First-principles data

* ordered Al0.75In0.25As (P-43m), uniaxial [110] strain of +1%, laterally clamped: r2SCAN meta-GGA energy relative to the unstrained structure 0.995 meV/atom, uniaxial stress (+ tensile, − compressive) 1.312 GPa